Computed values

formula & method & remark & result \\
\hline
Os-rich antiphase boundary formed on (2 1 0) between domains of CsCl-type OsAl displaced by 1/2[1 -1 1] & DFT-r2SCAN & - & excess volume per area (against the perfect crystal with as many atoms) 0.19 Å; shortest Al-Al contact 2.84 Å; smallest distance between an aluminum atom and any osmium atom 2.54 Å; shortest Os-Os contact 2.62 Å \\
the asymmetric 22.6° grain boundary (13 -11 3)/(7 13 -9) (Σ13) in bcc Mo & DFT-r2SCAN & - & Vxs/A 0.21 Å; shortest Mo-Mo contact 2.45 Å \\
Ru2Al3 grain boundary (Os2Al3 structure type, asymmetric, 78°, planes (1 -2 11)/(6 1 -11)) & DFT-r2SCAN & - & Vxs/A 0.32 Å; shortest Al-Al contact 2.51 Å; smallest distance between an aluminum atom and any ruthenium atom 2.36 Å; shortest Ru-Ru contact 2.56 Å \\
asymmetric 48.2° grain boundary (5 -7 1)/(-1 -1 1) (Σ15) in fluorite CoSi2 & DFT-r2SCAN & - & Vxs/A 0.05 Å; shortest Si-Si contact 2.31 Å; smallest distance between an silicon atom and any cobalt atom 2.17 Å; shortest Co-Co contact 2.63 Å \\
asymmetric 26.5° grain boundary (7 -12 4)/(-13 -6 2) (Σ19) in fcc Rh & DFT-r2SCAN & - & Vxs/A 0.36 Å; shortest Rh-Rh contact 2.41 Å \\
asymmetric 40.5° grain boundary (5 -14 3)/(-5 -13 6) (Σ23) in bcc Ta & DFT-r2SCAN & - & Vxs/A 0.24 Å; shortest Ta-Ta contact 2.60 Å \\
asymmetric 8.2° tilt grain boundary about [0001], (1 -2 1 0)/(3 -8 5 0) in hcp Ru & DFT-r2SCAN & a lower structure may exist & Vxs/A 0.17 Å; shortest Ru-Ru contact 2.20 Å \\
the asymmetric 41.0° grain boundary (1 -11 7)/(3 -3 1) (Σ57) in fcc Cu & DFT-r2SCAN & a lower structure may exist & Vxs/A 0.28 Å; shortest Cu-Cu contact 2.28 Å \\
the asymmetric 40.5° grain boundary (5 -14 3)/(-5 -13 6) (Σ23) in L12 Al3Sc & DFT-r2SCAN & - & Vxs/A 0.44 Å; shortest Al-Al contact 2.50 Å; smallest distance between an aluminum atom and any scandium atom 2.67 Å; shortest Sc-Sc contact 3.09 Å \\
TiSi grain boundary (FeB structure type, asymmetric, 78°, planes (1 -2 4)/(-1 0 1)) & DFT-r2SCAN & a lower structure may exist & Vxs/A 0.22 Å; shortest Si-Si contact 2.31 Å; smallest distance between an silicon atom and any titanium atom 2.45 Å; shortest Ti-Ti contact 2.71 Å \\
asymmetric 54.0° grain boundary (-2 -11 8)/(-4 -1 2) (Σ63) in fcc Ir & DFT-r2SCAN & a lower structure may exist & Vxs/A 0.38 Å; shortest Ir-Ir contact 2.41 Å \\
asymmetric 48.9° grain boundary (1 -4 0)/(-10 -2 7) (Σ51) in bcc W & DFT-r2SCAN & - & Vxs/A 0.31 Å; shortest W-W contact 2.47 Å \\
non-symmetric (-3 0 1)/(-5 -1 8) boundary between C11b WSi2 crystallites misoriented by 50° & DFT-r2SCAN & a lower structure may exist & Vxs/A 0.56 Å; shortest Si-Si contact 2.26 Å; smallest distance between an silicon atom and any tungsten atom 2.46 Å; shortest W-W contact 2.80 Å \\
Ru-rich antiphase boundary formed on (1 0 0) between domains of CsCl-type RuAl displaced by 1/2[1 -1 1] & DFT-r2SCAN & - & excess volume per area (against the perfect crystal with as many atoms) 0.14 Å; shortest Al-Al contact 2.91 Å; smallest distance between an aluminum atom and any ruthenium atom 2.53 Å; shortest Ru-Ru contact 2.62 Å \\
non-symmetric (-3 0 -1)/(5 -3 4) boundary between C11b MoSi2 crystallites misoriented by 45° & DFT-r2SCAN & - & Vxs/A 0.38 Å; shortest Si-Si contact 2.29 Å; smallest distance between an silicon atom and any molybdenum atom 2.33 Å; shortest Mo-Mo contact 3.01 Å \\
asymmetric 41.0° grain boundary (1 -11 7)/(3 -3 1) (Σ57) in fluorite NiSi2 & DFT-r2SCAN & - & Vxs/A 0.45 Å; shortest Si-Si contact 2.30 Å; smallest distance between an silicon atom and any nickel atom 2.21 Å; shortest Ni-Ni contact 2.48 Å \\